Simulation summary

[r²SCAN+DMFT on the frontier bands at 600 K, paramagnetic] O3-NaTiO₂, bands: r2scan, kelvin: 600: paramagnetic gap from DMFT on the frontier bands = 1.3 eV, persistent local magnetic moment along one axis in the paramagnetic state (frontier-band DMFT) = 1 μB